DFT results

LDA predicts that FePdSi4 (R-3m) has a mean density of states in a window of roughly ±0.2 eV centred on E_F of 0.406 states/eV per atom. PBE+D3(BJ) predicts that vulcanite (copper monotelluride) (#59) has a mean density of states in a window of roughly ±0.2 eV centred on E_F of 0.345 states/eV per atom and a Fermi-surface average of v_F of 7.101 10⁵ m/s. LDA predicts that the fcc tin(111) surface (d_slab = 16.4 Å) has a WF of 4.19 eV. Measurements on Sn (I41/amd) find a work function of 4.28 eV (photoelectric). PBEsol predicts that the (11-20) surface of AuInTe2 (P3m1) (6.8 Å film) has a specific surface energy of 0.20 J/m2. PBE predicts that chalcopyrite CuGaSe2 (I-42d) (remark: doubtful: it includes the strain energy of another functional's geometry) has a formation energy of -0.47 eV per atom. Measurements on CuGaSe2 (I-42d) find a formation enthalpy of -316.6 kJ/mol. r2SCAN predicts that the (010) surface of ZrTi3O8 (Cmmm) (9.8 Å film) has a valence band maximum below the vacuum level of 7.36 eV. PBE gives the neutral Li interstitial in ordered AlP0.4As0.6 (#160) (relative to the pure elements, supercell of 40 atoms) (remark: doubtful: it includes the strain energy of another functional's geometry) an E_f of 0.38 eV. r2SCAN gives palladium ditelluride (#205) (remark: doubtful: it includes the strain energy of another functional's geometry) a formation energy of -0.29 eV per atom. As measured, PdTe2 (P-3m1) has a formation enthalpy of -75.75 kJ/mol (298.15 K, solution calorimetry). PBEsol predicts that the gamma′-Co3Ti(111) surface (d_slab = 8.2 Å) has a mean density of states in a window of roughly ±0.2 eV centred on E_F of 1.064 states/eV per atom, a DOS spin polarization near E_F of -52.36 % and a max. atomic spin moment m_s of 1.296 Bohr magnetons. SCAN predicts that a sheet of MoSSe has a valence band maximum below the vacuum level of 5.82 eV. r2SCAN predicts that a Zn-for-Al substitution (next to 9 Al and 2 Ru) in Al12CuRu (#38) (on 1 of 48 sublattice sites) has a substitutional energy of 0.22 eV. HSE06 predicts that a sheet of SiC (P-6m2) (3 layers) has a calculated E_gap of 2.84 eV. Experimentally, bulk SiC (phase not stated) has a band gap of 3.23 eV (one of several polytypes).